We ran scalar-relativistic r²SCAN on a free pair of neutral strontium and mercury atoms (most stable electronic state found) and found that its highest occupied orbital energy (2.4 Å apart) is -2.79 eV, its highest occupied orbital energy (2.6 Å apart) is -3.15 eV, its highest occupied orbital energy (2.8 Å apart) is -3.22 eV, its highest occupied orbital energy (3 Å apart) is -3.29 eV, its highest occupied orbital energy (3.25 Å apart) is -3.37 eV and its highest occupied orbital energy (3.5 Å apart) is -3.43 eV.

We ran scalar-relativistic r²SCAN on a free pair of neutral beryllium and krypton atoms (most stable electronic state found) and found that its highest occupied orbital energy (0.8 Å apart) is -3.42 eV, its highest occupied orbital energy (0.9 Å apart) is -3.56 eV, its highest occupied orbital energy (1 Å apart) is -3.60 eV, its highest occupied orbital energy (1.1 Å apart) is -3.60 eV, its highest occupied orbital energy (1.2 Å apart) is -3.57 eV and its highest occupied orbital energy (1.3 Å apart) is -3.55 eV.

When a free pair of neutral helium and cobalt atoms (most stable electronic state found) is calculated with scalar-relativistic r²SCAN, the highest occupied orbital energy (0.6 Å apart) is -5.47 eV, the highest occupied orbital energy (0.7 Å apart) is -5.28 eV, the highest occupied orbital energy (0.8 Å apart) is -5.11 eV, the highest occupied orbital energy (0.9 Å apart) is -4.89 eV, the highest occupied orbital energy (1 Å apart) is -4.61 eV and the highest occupied orbital energy (1.1 Å apart) is -4.42 eV.

We ran scalar-relativistic r²SCAN on a free pair of neutral technetium and rhodium atoms (most stable electronic state found) and found that its highest occupied orbital energy (0.3 Å apart) is -5.03 eV, its highest occupied orbital energy (0.35 Å apart) is -3.94 eV, its highest occupied orbital energy (0.4 Å apart) is -4.08 eV, its highest occupied orbital energy (0.45 Å apart) is -4.06 eV, its highest occupied orbital energy (0.5 Å apart) is -4.87 eV and its highest occupied orbital energy (0.6 Å apart) is -4.08 eV.

We ran scalar-relativistic r²SCAN on an isolated pair of neutral Cr and As atoms (lowest electronic state found) and found that its highest occupied orbital energy (0.25 Å apart) is -3.47 eV, its highest occupied orbital energy (0.3 Å apart) is -3.02 eV, its highest occupied orbital energy (0.35 Å apart) is -3.13 eV, its highest occupied orbital energy (0.4 Å apart) is -4.54 eV, its highest occupied orbital energy (0.45 Å apart) is -4.63 eV and its highest occupied orbital energy (0.5 Å apart) is -4.57 eV.

When an isolated pair of neutral Li and Ca atoms (lowest electronic state found) is calculated with scalar-relativistic r²SCAN, the highest occupied orbital energy (0.07 Å apart) is -3.72 eV, the highest occupied orbital energy (0.1 Å apart) is -3.31 eV, the highest occupied orbital energy (0.125 Å apart) is -3.52 eV, the highest occupied orbital energy (0.15 Å apart) is -3.47 eV, the highest occupied orbital energy (0.2 Å apart) is -3.41 eV and the highest occupied orbital energy (0.25 Å apart) is -3.35 eV.

We ran scalar-relativistic r²SCAN on an isolated pair of neutral B and Cl atoms (lowest electronic state found) and found that its highest occupied orbital energy (1.3 Å apart) is -5.13 eV and its highest occupied orbital energy (1.4 Å apart) is -5.40 eV.

When a free pair of neutral phosphorus and hafnium atoms (most stable electronic state found) is calculated with scalar-relativistic r²SCAN, the highest occupied orbital energy (1.2 Å apart) is -3.28 eV, the highest occupied orbital energy (1.3 Å apart) is -4.00 eV, the highest occupied orbital energy (1.4 Å apart) is -4.27 eV, the highest occupied orbital energy (1.5 Å apart) is -4.40 eV, the highest occupied orbital energy (1.6 Å apart) is -4.41 eV and the highest occupied orbital energy (1.8 Å apart) is -4.83 eV.

When a free pair of neutral silicon and lutetium atoms (most stable electronic state found) is calculated with scalar-relativistic r²SCAN, the highest occupied orbital energy (0.6 Å apart) is -4.16 eV, the highest occupied orbital energy (0.7 Å apart) is -4.77 eV, the highest occupied orbital energy (0.8 Å apart) is -3.47 eV, the highest occupied orbital energy (0.9 Å apart) is -3.46 eV, the highest occupied orbital energy (1 Å apart) is -3.37 eV and the highest occupied orbital energy (1.1 Å apart) is -3.72 eV.

When an isolated pair of neutral Zr and Nb atoms (lowest electronic state found) is calculated with scalar-relativistic r²SCAN, the highest occupied orbital energy (0.3 Å apart) is -2.00 eV, the highest occupied orbital energy (0.35 Å apart) is -2.83 eV, the highest occupied orbital energy (0.4 Å apart) is -2.41 eV, the highest occupied orbital energy (0.45 Å apart) is -2.61 eV, the highest occupied orbital energy (0.5 Å apart) is -2.90 eV and the highest occupied orbital energy (0.6 Å apart) is -3.63 eV.

We ran scalar-relativistic r²SCAN on a free pair of neutral arsenic and zirconium atoms (most stable electronic state found) and found that its highest occupied orbital energy (0.3 Å apart) is -3.38 eV, its highest occupied orbital energy (0.35 Å apart) is -3.01 eV, its highest occupied orbital energy (0.4 Å apart) is -3.23 eV, its highest occupied orbital energy (0.45 Å apart) is -2.98 eV, its highest occupied orbital energy (0.5 Å apart) is -3.64 eV and its highest occupied orbital energy (0.6 Å apart) is -4.81 eV.

We ran scalar-relativistic r²SCAN on an isolated pair of neutral V and Hf atoms (lowest electronic state found) and found that its highest occupied orbital energy (1.3 Å apart) is -2.94 eV, its highest occupied orbital energy (1.4 Å apart) is -2.49 eV, its highest occupied orbital energy (1.5 Å apart) is -3.12 eV, its highest occupied orbital energy (1.6 Å apart) is -3.48 eV, its highest occupied orbital energy (1.8 Å apart) is -3.32 eV and its highest occupied orbital energy (2 Å apart) is -3.09 eV.

We ran scalar-relativistic r²SCAN on a free pair of neutral carbon and gold atoms (most stable electronic state found) and found that its highest occupied orbital energy (0.5 Å apart) is -4.11 eV, its highest occupied orbital energy (0.6 Å apart) is -4.68 eV, its highest occupied orbital energy (0.7 Å apart) is -4.00 eV, its highest occupied orbital energy (0.8 Å apart) is -3.86 eV, its highest occupied orbital energy (0.9 Å apart) is -3.86 eV and its highest occupied orbital energy (1 Å apart) is -3.95 eV.

When an isolated pair of neutral Mg and Mn atoms (lowest electronic state found) is calculated with scalar-relativistic r²SCAN, the highest occupied orbital energy (0.15 Å apart) is -6.63 eV, the highest occupied orbital energy (0.2 Å apart) is -6.43 eV, the highest occupied orbital energy (0.25 Å apart) is -6.63 eV, the highest occupied orbital energy (0.3 Å apart) is -5.83 eV, the highest occupied orbital energy (0.35 Å apart) is -4.35 eV and the highest occupied orbital energy (0.4 Å apart) is -4.82 eV.

When a free pair of neutral boron and iridium atoms (most stable electronic state found) is calculated with scalar-relativistic r²SCAN, the highest occupied orbital energy (0.5 Å apart) is -4.14 eV, the highest occupied orbital energy (0.6 Å apart) is -4.21 eV, the highest occupied orbital energy (0.7 Å apart) is -4.31 eV, the highest occupied orbital energy (0.8 Å apart) is -3.88 eV, the highest occupied orbital energy (0.9 Å apart) is -4.07 eV and the highest occupied orbital energy (1 Å apart) is -5.24 eV.

We ran scalar-relativistic r²SCAN on a free pair of neutral nitrogen and iron atoms (most stable electronic state found) and found that its highest occupied orbital energy (0.4 Å apart) is -4.58 eV, its highest occupied orbital energy (0.45 Å apart) is -4.63 eV, its highest occupied orbital energy (0.5 Å apart) is -3.78 eV, its highest occupied orbital energy (0.6 Å apart) is -3.26 eV, its highest occupied orbital energy (0.7 Å apart) is -3.23 eV and its highest occupied orbital energy (0.8 Å apart) is -3.39 eV.

We ran scalar-relativistic r²SCAN on a free pair of neutral titanium and cobalt atoms (most stable electronic state found) and found that its highest occupied orbital energy (0.2 Å apart) is -4.56 eV, its highest occupied orbital energy (0.25 Å apart) is -4.76 eV, its highest occupied orbital energy (0.3 Å apart) is -5.16 eV, its highest occupied orbital energy (0.35 Å apart) is -5.63 eV, its highest occupied orbital energy (0.4 Å apart) is -5.68 eV and its highest occupied orbital energy (0.45 Å apart) is -4.54 eV.

We ran scalar-relativistic r²SCAN on a free pair of neutral lithium and carbon atoms (most stable electronic state found) and found that its highest occupied orbital energy (0.6 Å apart) is -7.43 eV, its highest occupied orbital energy (0.7 Å apart) is -6.83 eV, its highest occupied orbital energy (0.8 Å apart) is -6.20 eV, its highest occupied orbital energy (0.9 Å apart) is -5.62 eV, its highest occupied orbital energy (1 Å apart) is -5.13 eV and its highest occupied orbital energy (1.1 Å apart) is -4.74 eV.

When a free pair of neutral rubidium and lanthanum atoms (most stable electronic state found) is calculated with scalar-relativistic r²SCAN, the highest occupied orbital energy (1.4 Å apart) is -2.95 eV, the highest occupied orbital energy (1.5 Å apart) is -3.21 eV, the highest occupied orbital energy (1.6 Å apart) is -2.77 eV, the highest occupied orbital energy (1.8 Å apart) is -2.65 eV, the highest occupied orbital energy (2 Å apart) is -2.53 eV and the highest occupied orbital energy (2.2 Å apart) is -2.84 eV.

We ran scalar-relativistic r²SCAN on a free pair of neutral hydrogen and vanadium atoms (most stable electronic state found) and found that its highest occupied orbital energy (0.6 Å apart) is -3.04 eV, its highest occupied orbital energy (0.7 Å apart) is -3.26 eV, its highest occupied orbital energy (0.8 Å apart) is -3.51 eV, its highest occupied orbital energy (0.9 Å apart) is -3.75 eV, its highest occupied orbital energy (1 Å apart) is -3.84 eV and its highest occupied orbital energy (1.1 Å apart) is -3.94 eV.

When a free pair of neutral rubidium and antimony atoms (most stable electronic state found) is calculated with scalar-relativistic r²SCAN, the highest occupied orbital energy (1.3 Å apart) is -3.94 eV, the highest occupied orbital energy (1.4 Å apart) is -3.91 eV, the highest occupied orbital energy (1.5 Å apart) is -3.89 eV, the highest occupied orbital energy (1.6 Å apart) is -3.87 eV, the highest occupied orbital energy (1.8 Å apart) is -3.81 eV and the highest occupied orbital energy (2 Å apart) is -3.74 eV.

We ran scalar-relativistic r²SCAN on a free pair of neutral neon and lutetium atoms (most stable electronic state found) and found that its highest occupied orbital energy (1.2 Å apart) is -2.41 eV, its highest occupied orbital energy (1.3 Å apart) is -2.28 eV, its highest occupied orbital energy (1.4 Å apart) is -2.24 eV, its highest occupied orbital energy (1.5 Å apart) is -2.25 eV, its highest occupied orbital energy (1.6 Å apart) is -2.28 eV and its highest occupied orbital energy (1.8 Å apart) is -2.36 eV.

When an isolated pair of neutral Be and Ba atoms (lowest electronic state found) is calculated with scalar-relativistic r²SCAN, the highest occupied orbital energy (0.4 Å apart) is -1.26 eV, the highest occupied orbital energy (0.45 Å apart) is -2.89 eV, the highest occupied orbital energy (0.5 Å apart) is -2.80 eV, the highest occupied orbital energy (0.6 Å apart) is -2.91 eV, the highest occupied orbital energy (0.7 Å apart) is -2.59 eV and the highest occupied orbital energy (0.8 Å apart) is -2.74 eV.

We ran scalar-relativistic r²SCAN on a free pair of neutral lithium and iridium atoms (most stable electronic state found) and found that its highest occupied orbital energy (0.9 Å apart) is -5.00 eV, its highest occupied orbital energy (1 Å apart) is -4.81 eV, its highest occupied orbital energy (1.1 Å apart) is -4.59 eV, its highest occupied orbital energy (1.2 Å apart) is -4.36 eV, its highest occupied orbital energy (1.3 Å apart) is -5.24 eV and its highest occupied orbital energy (1.4 Å apart) is -5.43 eV.

When an isolated pair of neutral H and Al atoms (lowest electronic state found) is calculated with scalar-relativistic r²SCAN, the highest occupied orbital energy (1.2 Å apart) is -4.71 eV and the highest occupied orbital energy (1.3 Å apart) is -4.79 eV.

We ran scalar-relativistic r²SCAN on a free pair of neutral phosphorus and gallium atoms (most stable electronic state found) and found that its highest occupied orbital energy (0.5 Å apart) is -3.92 eV, its highest occupied orbital energy (0.6 Å apart) is -7.45 eV, its highest occupied orbital energy (0.7 Å apart) is -7.49 eV, its highest occupied orbital energy (0.8 Å apart) is -7.66 eV, its highest occupied orbital energy (0.9 Å apart) is -7.80 eV and its highest occupied orbital energy (1 Å apart) is -7.89 eV.

When an isolated pair of neutral Zr and Hg atoms (lowest electronic state found) is calculated with scalar-relativistic r²SCAN, the highest occupied orbital energy (1.4 Å apart) is -4.23 eV, the highest occupied orbital energy (1.5 Å apart) is -4.23 eV, the highest occupied orbital energy (1.6 Å apart) is -4.19 eV, the highest occupied orbital energy (1.8 Å apart) is -4.02 eV, the highest occupied orbital energy (2 Å apart) is -3.90 eV and the highest occupied orbital energy (2.2 Å apart) is -3.75 eV.

When a free pair of neutral nitrogen and xenon atoms (most stable electronic state found) is calculated with scalar-relativistic r²SCAN, the highest occupied orbital energy (0.2 Å apart) is -2.44 eV, the highest occupied orbital energy (0.25 Å apart) is -2.56 eV, the highest occupied orbital energy (0.3 Å apart) is -2.87 eV, the highest occupied orbital energy (0.35 Å apart) is -3.47 eV, the highest occupied orbital energy (0.4 Å apart) is -3.74 eV and the highest occupied orbital energy (0.45 Å apart) is -3.40 eV.

We ran scalar-relativistic r²SCAN on an isolated pair of neutral In and I atoms (lowest electronic state found) and found that its highest occupied orbital energy (2.4 Å apart) is -5.77 eV.

When an isolated pair of neutral Ta atoms (lowest electronic state found) is calculated with scalar-relativistic r²SCAN, the highest occupied orbital energy (0.4 Å apart) is -3.44 eV, the highest occupied orbital energy (0.45 Å apart) is -3.16 eV, the highest occupied orbital energy (0.5 Å apart) is -2.13 eV, the highest occupied orbital energy (0.6 Å apart) is -4.81 eV, the highest occupied orbital energy (0.7 Å apart) is -5.07 eV and the highest occupied orbital energy (0.8 Å apart) is -5.94 eV.

We ran scalar-relativistic r²SCAN on a free pair of neutral beryllium and xenon atoms (most stable electronic state found) and found that its highest occupied orbital energy (2.6 Å apart) is -4.56 eV, its highest occupied orbital energy (2.8 Å apart) is -4.86 eV, its highest occupied orbital energy (3 Å apart) is -5.11 eV, its highest occupied orbital energy (3.25 Å apart) is -5.35 eV, its highest occupied orbital energy (3.5 Å apart) is -5.51 eV and its highest occupied orbital energy (3.75 Å apart) is -5.62 eV.

We ran scalar-relativistic r²SCAN on a free pair of neutral strontium and iodine atoms (most stable electronic state found) and found that its highest occupied orbital energy (0.8 Å apart) is -3.00 eV, its highest occupied orbital energy (0.9 Å apart) is -2.77 eV, its highest occupied orbital energy (1 Å apart) is -2.46 eV, its highest occupied orbital energy (1.1 Å apart) is -3.12 eV, its highest occupied orbital energy (1.2 Å apart) is -3.26 eV and its highest occupied orbital energy (1.3 Å apart) is -3.12 eV.